DFT results

Formula	Symmetry	Case	Functional	Computed min. direct gap [eV]
K₃Cl₂Br	I4/mmm	uniaxial strain ε = +3% along [110]	GGA-PBE	4.595